{"compound": "vacuum-separated Hf0.5Zr0.5O2 (001) slab containing 8 cation layers and constructed from the monoclinic structure (space group P21/c)", "system": "2 H2O adsorbed on each side of the slab per 27 Å² cell, alternating Hf and Zr cation planes", "method": "r2SCAN on r2SCAN+rVV10 geometries", "remark": "the same calculation in r2SCAN+rVV10 missed its lab check", "surface formation energy (mean of both faces, relative to the crystal and free H2O at 0 K) [J m-2]": -0.09, "reaction energy per H2O taken up by the bare film (negative if exothermic) [eV]": -1.466}
{"compound": "vacuum-separated HfO2 (-101) slab containing 8 cation layers and constructed from the monoclinic structure (space group P21/c)", "system": "biaxially strained by +1.5%, no adsorbates", "method": "HSE06 on r2SCAN+rVV10 geometries", "remark": "not checked against measurements", "surface formation energy (mean of both faces, relative to the equally strained crystal) [J m-2]": 1.42, "ΔE vs. unstrained bulk m-phase (P21/c) [meV per cation]": 417.4, "ΔE_bulk of the parent crystal at the same strain vs. the strain-free m-phase (P21/c) [meV per cation]": 21.4, "abs. face-to-face vacuum-level offset [eV]": 0.00}
{"compound": "free-standing cubic (P-43m) ZrO2(111) slab with 5 cation layers", "system": "at -1.5% biaxial strain, bare, held to its symmetry", "method": "LDA on r2SCAN+rVV10 geometries", "remark": "not checked against measurements; keeps its phase only while its symmetry is held", "surface formation energy (mean of both faces, relative to the equally strained crystal) [J m-2]": 1.25, "ΔE vs. unstrained bulk m-phase (P21/c) [meV per cation]": 401.4, "E_vac(P+ face) − E_vac(P− face) [eV]": -0.07}